Computed values

Compound & Symmetry & Functional & Result \\
\hline
PbMg3Br8 & R-3m & r2SCAN+rVV10 & CBM effective mass 0.62 mₑ \\
La3CrC3 & Cmcm & r2SCAN & bulk resistivity times mean free path along the axis where the product is largest 53.9 ×10⁻¹⁶ Ω m² \\